DFT results

| crystal | symmetry | case | method | result |
|---|---|---|---|---|
| KZn2BO3Cl2 | R32 | +1.5% biaxial strain in the (0001) plane | DFT (PBEsol) | energy relative to the unstrained cell 3.109 meV/atom; mean in-plane stress, positive in tension 1.643 GPa |
| B2NP | P-4m2 | -1.2% biaxial strain in the (110) plane | vdW-DF2 | energy relative to the unstrained cell 4.392 meV/atom; mean in-plane stress, positive in tension -6.462 GPa |
| cesium hexafluoroaurate(V) | R-3m | biaxial ε_∥ = +1%, (0001) plane | r2SCAN meta-GGA | energy relative to the unstrained cell 0.440 meV/atom; mean in-plane stress, positive in tension 0.366 GPa |
| AlB3N4 | Cm | +0.8% uniaxial strain along [100] | rev-vdW-DF2 | energy relative to the unstrained cell 0.307 meV/atom; uniaxial stress, positive in tension 1.509 GPa |
| Sn2HfS5Se | Cm | -4.5% [001] uniaxial strain, lateral dimensions fixed | PET-MAD-S 1.6+D3(BJ) (machine-learned potential) | energy relative to the unstrained cell 10.56 meV/atom; uniaxial stress, positive in tension -3.488 GPa |
| Zn4Hg2TeSSe4 | C2 | [100]–[010] shear strain: +2.4% | PET-MAD-S 1.6 (machine-learned potential) | energy relative to the unstrained cell 1.416 meV/atom; shear stress 0.747 GPa |
| GaInNAs | R3m | biaxial ε_∥ = -1%, (0001) plane | DFT (PBEsol) | energy relative to the unstrained cell 1.899 meV/atom; mean in-plane stress, positive in tension -1.488 GPa |
| β-YPS | - | biaxial ε_∥ = -0.75%, (100) plane | PET-OMAD-S (machine-learned potential) | energy relative to the unstrained cell 0.852 meV/atom; mean in-plane stress, positive in tension -1.386 GPa |
| AlB2N2P | I-4m2 | uniaxial strain ε = +3% along [001] | MS2 | energy relative to the unstrained cell 8.865 meV/atom; uniaxial stress, positive in tension 10.54 GPa |
| Cr3Si | Pm-3n | -1.2% biaxial strain in the (001) plane | PET-OMat-S (machine-learned potential) | energy relative to the unstrained cell 5.315 meV/atom; mean in-plane stress, positive in tension -6.383 GPa |
| Cu2SrTe2 | I4/mmm | uniaxial strain ε = +1.2% along [100] | BLYP | energy relative to the unstrained cell 0.867 meV/atom; uniaxial stress, positive in tension 0.858 GPa |
| rock-salt scandium monoselenide | Fm-3m | (001) in-plane biaxial strain of +2%, no out-of-plane cell relaxation | MACE-MPA-0 (machine-learned potential) | energy relative to the unstrained cell 9.287 meV/atom; mean in-plane stress, positive in tension 3.423 GPa |
| layered LiCoO2 | R-3m | +2.4% uniaxial strain along [1-100] | PET-MAD-S 1.6+D3(BJ) (machine-learned potential) | energy relative to the unstrained cell 4.387 meV/atom; uniaxial stress, positive in tension 7.478 GPa |
| hexagonal yttrium disilicide | - | [0001]–[1-100] shear strain: +3.6% | SevenNet-0 (machine-learned potential) | energy relative to the unstrained cell 1.672 meV/atom; shear stress 0.782 GPa |
| CdGeAsSb | Cc | -1% biaxial strain in the (100) plane | PBE0-1/3 | energy relative to the unstrained cell 2.308 meV/atom; mean in-plane stress, positive in tension -1.332 GPa |
| Ni10PtFe | C2/m | uniaxial strain ε = -1.6% along [010] | EAM (force field) | energy relative to the unstrained cell 0.944 meV/atom; uniaxial stress, positive in tension -1.659 GPa |